With PET-OMAD-S (machine-learned potential), we obtain for InAl2NP2 [I-4m2] a wavenumber of the lowest-lying optical phonon at the Brillouin zone centre (negative if imaginary) of 46.52 cm^-1.

Calculations on GaGe₂P [No. 122] with GGA-PBEsol yield a wavenumber of the lowest-lying optical phonon at the Brillouin zone centre (negative if imaginary) of 71.95 cm^-1, a directionally averaged lattice thermal conductivity κ_L at 300 K of 23.17 W/mK, a 300 K lattice thermal conductivity (LTC) transverse to the c axis of 24.06 W/mK, a phonon thermal conductivity along the c-axis at 300 K of 21.38 W/mK and an isotopically pure lattice thermal conductivity κ_pure at 300 K, averaged over x, y and z of 24.60 W/mK.

Calculations on Hf₂SiP₃ [No. 115] with MACE-MPA-0 (machine-learned potential) yield a wavenumber of the lowest-lying optical phonon at the Brillouin zone centre (negative if imaginary) of 80.73 cm^-1.

Calculations on Ca₃Hf₂PbO₉ [No. 164] with SevenNet-l3i5 (machine-learned potential) yield a wavenumber of the lowest-lying optical phonon at the Brillouin zone centre (negative if imaginary) of -194.6 cm^-1.

Calculations on CsK₂ScP₂O₈ [No. 164] with HSE yield a wavenumber of the lowest-lying optical phonon at the Brillouin zone centre (negative if imaginary) of 50.60 cm^-1.

With PET-MAD-S 1.6 (machine-learned potential), we obtain for HfZr₄ [No. 71] (+2% equibiaxial strain in (010)) a wavenumber of the lowest-lying optical phonon at the Brillouin zone centre (negative if imaginary) of 71.81 cm^-1.

With PET-OMat-S (machine-learned potential), we obtain for TaPt [No. 63] a wavenumber of the lowest-lying optical phonon at the Brillouin zone centre (negative if imaginary) of 76.87 cm^-1.

Calculations on Sr2CuInO3S [P4/nmm] (+1.6% biaxial strain in the (001) plane) with HSE yield a wavenumber of the lowest-lying optical phonon at the Brillouin zone centre (negative if imaginary) of -71.13 cm^-1.

Calculations on CdHg₄Se₄Te [No. 119] with Stillinger-Weber (force field) yield a wavenumber of the lowest-lying optical phonon at the Brillouin zone centre (negative if imaginary) of 34.83 cm^-1.

With GGA-PBEsol, we obtain for Sc₂SiTe [No. 166] (+2% equibiaxial strain in (10-10)) a wavenumber of the lowest-lying optical phonon at the Brillouin zone centre (negative if imaginary) of 134.4 cm^-1.

With r²SCAN, we obtain for VSe [No. 194] (-1.6% equibiaxial strain in (0001)) (remark: not the ground state) a wavenumber of the lowest-lying optical phonon at the Brillouin zone centre (negative if imaginary) of 156.5 cm^-1.

Calculations on Mg₄Te₃O [No. 215] with DFT-LDA yield a wavenumber of the lowest-lying optical phonon at the Brillouin zone centre (negative if imaginary) of 47.99 cm^-1.

Calculations on Hf2TiSe4Te2 [P3m1] (+2.25% shear strain between [11-20] and [0001]) with rVV10 yield a wavenumber of the lowest-lying optical phonon at the Brillouin zone centre (negative if imaginary) of 15.92 cm^-1.

With r²SCAN, we obtain for ZnHgSe₂ [No. 8] (uniaxial strain ε = +2% along [001]) a wavenumber of the lowest-lying optical phonon at the Brillouin zone centre (negative if imaginary) of 16.63 cm^-1.

Calculations on HfSeTe [No. 156] with rVV10 yield a wavenumber of the lowest-lying optical phonon at the Brillouin zone centre (negative if imaginary) of 17.26 cm^-1.

With r²SCAN, we obtain for Y2ZnIn [P4/mmm] (-2.4% uniaxial strain along [001]) a wavenumber of the lowest-lying optical phonon at the Brillouin zone centre (negative if imaginary) of 104.9 cm^-1.

With GGA-PBEsol, we obtain for 2H-SiC [P63mc] a wavenumber of the lowest-lying optical phonon at the Brillouin zone centre (negative if imaginary) of 253.4 cm^-1.

With GGA-PBEsol, we obtain for Mg3WP3 [Cmcm] a wavenumber of the lowest-lying optical phonon at the Brillouin zone centre (negative if imaginary) of -32.78 cm^-1.

Calculations on Sr2SiO4 [I4/mmm] with r²SCAN yield a wavenumber of the lowest-lying optical phonon at the Brillouin zone centre (negative if imaginary) of 149.1 cm^-1, an ε_∞ (isotropic average) of 3.538, an orientationally averaged refractive index in the long-wavelength limit of 1.881 and an extraordinary minus ordinary refractive index of -0.014. As measured, Sr2SiO4 (phase not stated) has a refractive index of 1.756 (at 589 nm, greatest principal value).

With PET-MAD-S 1.6 (machine-learned potential), we obtain for MgCdO₂ [No. 122] a wavenumber of the lowest-lying optical phonon at the Brillouin zone centre (negative if imaginary) of 101.7 cm^-1, a directionally averaged lattice thermal conductivity κ_L at 300 K of 14.60 W/mK, a 300 K lattice thermal conductivity (LTC) transverse to the c axis of 14.81 W/mK, a phonon thermal conductivity along the c-axis at 300 K of 14.19 W/mK and an isotopically pure lattice thermal conductivity κ_pure at 300 K, averaged over x, y and z of 15.29 W/mK.

Calculations on pyrite-type PtSb2 [Pa-3] (-2.25% biaxial strain in the (001) plane) with SevenNet-0 (machine-learned potential) yield a wavenumber of the lowest-lying optical phonon at the Brillouin zone centre (negative if imaginary) of 39.23 cm^-1.

Calculations on Ba₃CdN₂O [No. 123] (lattice fixed to that of Ba₃CoN₂O) with SevenNet-0 (machine-learned potential) yield a wavenumber of the lowest-lying optical phonon at the Brillouin zone centre (negative if imaginary) of 52.84 cm^-1.

Calculations on NaAlI₄ [No. 82] with GGA-PBEsol yield a wavenumber of the lowest-lying optical phonon at the Brillouin zone centre (negative if imaginary) of 18.43 cm^-1.

With PBE0, we obtain for M-YTaO₄ a wavenumber of the lowest-lying optical phonon at the Brillouin zone centre (negative if imaginary) of 117.0 cm^-1.

With HSE, we obtain for Ca3SrNb2O9 [P-3m1] a wavenumber of the lowest-lying optical phonon at the Brillouin zone centre (negative if imaginary) of -230.9 cm^-1.

Calculations on Co2NiGe3 [C2/m] with r²SCAN (remark: doubtful: it relaxed to a cell whose proportions differ from the given one's by over 8%) yield a wavenumber of the lowest-lying optical phonon at the Brillouin zone centre (negative if imaginary) of 77.20 cm^-1.

With r²SCAN, we obtain for CsBeBrCl₂ [No. 9] (uniaxial strain ε = -1.2% along [100]) a wavenumber of the lowest-lying optical phonon at the Brillouin zone centre (negative if imaginary) of 31.22 cm^-1, an ε_∞ (isotropic average) of 2.571 and an orientationally averaged refractive index in the long-wavelength limit of 1.604.

Calculations on ZnAlAsS [No. 160] (+3% equibiaxial strain in (10-10)) with GGA-PBEsol yield a wavenumber of the lowest-lying optical phonon at the Brillouin zone centre (negative if imaginary) of 71.82 cm^-1.

Calculations on NiCd [Pnma] with GGA-PBEsol yield a wavenumber of the lowest-lying optical phonon at the Brillouin zone centre (negative if imaginary) of 63.16 cm^-1.

With GGA-PBEsol, we obtain for HfV3C4 [Pmm2] a wavenumber of the lowest-lying optical phonon at the Brillouin zone centre (negative if imaginary) of 98.29 cm^-1.

With r²SCAN, we obtain for GeSiO₄ [No. 65] (pressure: 16 GPa) a wavenumber of the lowest-lying optical phonon at the Brillouin zone centre (negative if imaginary) of 172.3 cm^-1, a directionally averaged lattice thermal conductivity κ_L at 300 K of 80.02 W/mK and an isotopically pure lattice thermal conductivity κ_pure at 300 K, averaged over x, y and z of 85.75 W/mK.

With HSE, we obtain for Pd₂InAl [No. 123] a wavenumber of the lowest-lying optical phonon at the Brillouin zone centre (negative if imaginary) of 84.95 cm^-1.